Calculated properties

| crystal | symmetry | theory | remark | energy of mixing from RbO and LiO in the Immm structure [meV/atom] |
|---|---|---|---|---|
| Rb₅LiO₆ | Imm2 | r2SCAN | doubtful: the cell and its end members may not have kept one structure | 29.60 |